formula & space group & method & energy of formation [eV/atom] \\
\hline
tetragonal Au$_{5}$Cu$_{4}$ & I4/mmm & PBEsol & 0.0 \\